- 2H-molybdenum diselenide (#194), Pd interstitial: DD-RSH-CAM d_NN(Pd–Se) at q = 0 2.33 Å